Formula; Space group; Case; Method; Remark; Result
Ag2FeCuSb2O8; P-4; -; GGA-PBEsol; -; E_f -0.73 eV atom⁻¹
C₂₂H₁₈O₂; P1̄, #2; 1 GPa; rVV10; doubtful: the result may have an error that comes from the set-up or the analysis; longest C bond length in the first coordination shell 1.520 Å
Co₂Pd₂Pt₃; Imm2, #44; -; PET-OMat-S (machine-learned potential); without LO-TO splitting; highest phonon wavenumber at q = 0 (without LO–TO splitting) 198 cm^-1
Mg3VNi4; R-3m; -; r²SCAN; -; calculated energy gap 0.00 eV
Pd₃Co₇; C2/m, #12; -; GGA-PBEsol; -; net magnetization 1.33 μ_B/atom
Sc₅CN₄; I4/m, #87; -; r²SCAN-L; -; average volume per atom 11.6 Å3/atom
Mn₄ZnGaC₂; P6̄m2, #187; -; GGA-PBEsol; -; average volume per atom 10.7 Å3/atom
PdAg2Cu3Sn6; P3m1; +1% uniaxial strain along [0001]; vdW-DF-cx; -; calculated energy gap 0.00 eV
MgGeS₃; Pnma, #62; -; SG4; -; "directionally averaged hole effective mass (harmonic mean) 0.348 mₑ; optical transition energy (median) 2.650 eV"
IrNiSi₄; R3̄m, #166; -0.8% uniaxial strain parallel to [0001]; LAK; -; calculated energy gap 0.00 eV
NiIn4; I4/mmm; -; MS0; -; density of states within about 0.2 eV of the Fermi energy 0.433 states/eV per atom
TaNbRu₂Co₄; Pmm2, #25; -; MACE-MPA-0 (machine-learned potential); -; incompressibility 246 GPa
CsNbO3; P4mm; -; SevenNet-l3i5 (machine-learned potential); without LO-TO splitting; highest phonon wavenumber at q = 0 (without LO–TO splitting) 848 cm^-1
In₄Ga₃N₂As₅; R3m, #160; -; PET-OMat-S (machine-learned potential); -; E_f -0.02 eV atom⁻¹
Tl₂Te₅; Cmc2₁, #36; -; r²SCAN+rVV10; doubtful: the gap is so narrow that the bands may be crossed or inverted; calculated minimum vertical band gap 0.237 eV
Ca₇Bi₃O₂; I4/mmm, #139; -; r²SCAN+D3(BJ); -; average volume per atom 24.6 Å3/atom